DFT results

* glassy Hf18.7Ti14.7O66.7: r2SCAN+rVV10 (remark: a learned potential made the glass) electronic dielectric constant 4.82, static dielectric constant 22.2
* non-crystalline 56.8HfO2·23.5Al2O3·19.8SiO2: r2SCAN+rVV10 (remark: a learned potential made the glass) electronic dielectric constant 3.54, static dielectric constant 12.7
* non-crystalline Si0.66B0.34O0.934N0.597: r2SCAN+rVV10 (remark: a learned potential made the glass; the cells have voids) electronic dielectric constant 2.79, static dielectric constant 5.06
* amorphous Ta95Si5 oxide: r2SCAN+rVV10 (remark: a learned potential made the glass) electronic dielectric constant 4.15, static dielectric constant 18.4
* glassy Li20O56.7Ge23.3: r2SCAN+rVV10 (remark: a learned potential made the glass) electronic dielectric constant 2.90, static dielectric constant 8.44
* glassy Hf17Ti16.3O66.7: r2SCAN+rVV10 (remark: a learned potential made the glass) electronic dielectric constant 5.04, static dielectric constant 25.0
* glassy Sn27.3Al7.3O65.5: r2SCAN+rVV10 (remark: a learned potential made the glass) electronic dielectric constant 4.01, static dielectric constant 13.4
* amorphous Zr64Ta36 oxide: r2SCAN+rVV10 (remark: a learned potential made the glass) electronic dielectric constant 4.67, static dielectric constant 23.5
* glassy Si36.3Y2.3O31.9N29.5: r2SCAN+rVV10 (remark: a learned potential made the glass) electronic dielectric constant 3.19, static dielectric constant 6.67
* glassy Hf25.1Sr15.4O47.6N11.9: r2SCAN+rVV10 (remark: a learned potential made the glass) electronic dielectric constant 4.21, static dielectric constant 16.7
* glassy gallium-germanium-tellurium-selenium (30 at.% Ga, 10 at.% Ge, 44 at.% Te and 16 at.% Se): r2SCAN+rVV10 (remark: a learned potential made the glass) electronic dielectric constant 10.3, static dielectric constant 16.8
* glassy Ge13.6Ti8.7Nb6.1Hf3.9O67.7: r2SCAN+rVV10 (remark: a learned potential made the glass) electronic dielectric constant 3.89, static dielectric constant 13.6